First-principles data

When NbReSi [P-62m, hexagonal] is calculated with r2SCAN meta-GGA, the bulk modulus is 262 GPa.
We ran DFT (PBE) on LiOs7Pd2 [P-6m2, hexagonal] and found that its volume is 14 Å³ per atom.
When TiNbRu2 [R-3m, rhombohedral] is calculated with DFT (PBE), the density is 9.29 g/cm³, the cohesive energy is 6.91 eV/atom and the states at Fermi level is 1.08 per eV per atom.
When sodium aurate [C2/m, monoclinic] is calculated with DFT (PBE), the net moment is 0.0 μB per atom.
When bismuth oxyfluoride [R-3m, rhombohedral] is calculated with DFT (PBE), the energy of formation is -1.8 eV per atom.
We ran HSE06 hybrid DFT on Ba2MgTeO6 [Fm-3m] and found that its calculated least direct gap is 3.94 eV.
When CsAg2F7 [Pmc21, orthorhombic] is calculated with r2SCAN meta-GGA (remark: the crystal is unstable), the energy to give off F2 is 0.52 eV per molecule.
We ran r2SCAN meta-GGA on SrBe2Sb2 [P-3m1] and found that its energy of formation is -0.4 eV per atom.
When Ta3Fe5B2 [P4/mbm, tetragonal] is calculated with r2SCAN meta-GGA, the energy of formation is -0.3 eV per atom.
When SrCu2O3 [Cmmm, orthorhombic] is calculated with r2SCAN meta-GGA, the calculated least direct gap is 1.35 eV.
We ran r2SCAN+rVV10 on Ir3Se5Br [Cm, monoclinic] and found that its energy of formation is -0.4 eV per atom.
When K2FeAu(CN)4 [P2/m, monoclinic] is calculated with r2SCAN meta-GGA, the largest atomic moment is 2.49 μB, the magnetisation is 0.15 T and the lead of parallel spins over the best other order is 17 meV per magnetic atom.